First-principles data

The point defect Sc_Be in wurtzite beryllium oxide (space group No. 186) was studied in HSE06 (remark: this method missed its lab check on levels), where its zero-phonon transition energy for hole capture by the q = 0 defect equals 6.80 eV, its Franck-Condon shift dFC for capture of a hole by a center of charge 0 equals 1.12 eV, its mean phonon energy of the q → q + 1 hole-capture transition with q = 0 equals 105 meV, its lower bound on the Huang–Rhys factor S for hole capture in charge state 0 equals 10.7, its classical NMP hole-capture barrier (initial charge state 0) equals 7.16 eV and its luminescence band maximum for radiative capture of a hole by the defect with charge 0 equals 5.67 eV.